First-principles data

formula & symmetry & system & method & remark & work function [eV] \\
\hline
Fe$_{4}$Pd$_{4}$Ni (001) surface & I4/mmm & 3.6-Å-thick slab & DFT-HSE06 & doubtful: the run may have ended in a false, metastable or unconverged electronic or spin state & 4.44 \\
Zr$_{3}$RuO & - & (110)-oriented slab, ≈9-Å-thick layer with the outermost Zr substituted by Hf, indices in the ordered crystal's lattice basis & TASK & - & 3.02 \\